crystal; symmetry; theory; result
La₂AgC; No. 63; DFT (r2SCAN); "colour parameter L* 78; a* coordinate in CIELAB color space -3; CIE 1976 b* coordinate 8; C* 8"
C₂H₃F₂NO; No. 14; hybrid DFT (HSE06); calculated E_gap 6.15 eV
BaAu₄As₃; No. 123; DFT (r2SCAN); "bare plasma frequency ω_pl 3.60 eV; v_F,rms 6.23 ×10⁵ m/s; ρ_0λ product 24.4 ×10⁻¹⁶ Ω m²; smallest intraband plasma frequency 3.19 eV; largest principal plasma frequency 3.79 eV; ρλ product along the best axis 22.6 ×10⁻¹⁶ Ω m²"
ZrPdZn; No. 71; DFT (r2SCAN); "Re ε_r at 633 nm wavelength -7.5; imaginary part of the relative permittivity at 633 nm 27"